Simulation summary

compound & space group & functional & result \\
\hline
BiHfSbO6 & P-31c & r2SCAN meta-GGA & basal-plane hole effective mass 0.70 m₀; m*_h,∥c 0.52 m₀ \\
CaGdAgF6 & P-6 & r2SCAN meta-GGA & basal-plane hole effective mass 26 m₀; m*_h,∥c 13 m₀ \\
K4Pa3NpN8 & R-3m & r2SCAN meta-GGA & basal-plane hole effective mass 5.5 m₀; m*_h,∥c 26 m₀ \\
Rb6Ta4S25 & C2/c & r2SCAN+rVV10 & hole effective mass m_h* at 25° from the (001) normal 42 m₀ \\
Na3Ti2VTe6 & C2/m & r2SCAN+rVV10 & hole effective mass at 2 degrees from the crystallographic a direction 0.62 m₀; hole effective mass m_h* at 2° from the (001) normal 2.6 m₀; b-axis hole mass m_h,b 5.3 m₀ \\
CoNbTe2 & P3m1 & r2SCAN+rVV10 & basal-plane hole effective mass 2.3 m₀; m*_h,∥c 1.7 m₀ \\
CsRbFe2Br8 & P-1 & r2SCAN+U+rVV10 & effective mass of holes at 11° to the b-axis 2.5 m₀; hole effective mass at 8° from the normal to the bc plane 6.7 m₀; hole effective mass at 10 degrees from the crystallographic c direction 7.8 m₀ \\
C6H12N2O2S & P-1 & r2SCAN+rVV10 & hole effective mass at 10 degrees from the crystallographic c direction 5.7 m₀; hole eff. mass (24° from [110]) 14 m₀; hole effective mass at 19° from the normal to the bc plane 25 m₀ \\
Na3Sr3Sb2P & P-62m & r2SCAN+rVV10 & basal-plane hole effective mass 1.8 m₀; m*_h,∥c 0.15 m₀ \\
Cu3PdBr8 & C2/m & r2SCAN+rVV10 & hole effective mass at 12 degrees from the crystallographic a direction 1.5 m₀; b-axis hole mass m_h,b 5.8 m₀; hole effective mass m_h* at 12° from the (001) normal 7.1 m₀ \\
K3TlI4 & I4/mmm & r2SCAN+rVV10 & basal-plane hole effective mass 0.38 m₀ \\
C30H28B2N2O4 & P-1 & r2SCAN+rVV10 & hole eff. mass (7° from [011]) 4.5 m₀; hole eff. mass (5° from [01−1]) 17 m₀ \\
RbSrZnBr5 & C2/c & r2SCAN+rVV10 & hole eff. mass (2° from [101]) 2.7 m₀; hole eff. mass (3° from [10−1]) 5.6 m₀; b-axis hole mass m_h,b 5.7 m₀ \\
BiMgO(AsO4) & P-1 & r2SCAN meta-GGA & effective mass of holes at 18° to the b-axis 0.96 m₀; hole eff. mass (13° from [1−1−1]) 2.5 m₀; hole eff. mass (22° from [111]) 4.1 m₀ \\
Ba5Ga4Te4S7 & Imm2 & r2SCAN+rVV10 & m*_h,∥c 0.51 m₀; hole effective mass along the a axis 1.8 m₀; b-axis hole mass m_h,b 30 m₀ \\
NaAg2RhCl8 & P-1 & r2SCAN+rVV10 & hole eff. mass (14° from [110]) 2.0 m₀; hole eff. mass (5° from [1−11]) 2.5 m₀; hole eff. mass (14° from [1−1−1]) 6.5 m₀ \\